## amorphous phase of InGaZnO4 (270 K/ps quench), In atom (neighbours O at 2.03, 2.04, 2.07 and 2.31 Å; nearest metal In at 3.18 Å; 2.18 Å from the defect) at an O vacancy (charge +1; the missing O was bonded to 1 In, 1 Ga and 2 Zn; nearest metals Ga at 1.9 Å, In at 2.2 Å, Zn at 2.4 Å, Zn at 2.6 Å and Ga at 3.4 Å)
r²SCAN results
remark: a learned potential made the glass; this form is never the stable one in HSE06
atomic s spin population ρs in the PAW sphere: 0.012 electrons
p contribution to the atom's net spin in its projector augmented-wave (PAW) sphere: 0.012 electrons
local d spin magnetization in the PAW sphere: 0.006 electrons